Simulation summary

* IrAgZn6 (Pmm2): DFT-r2SCAN density of states at the Fermi level 0.28 per eV per atom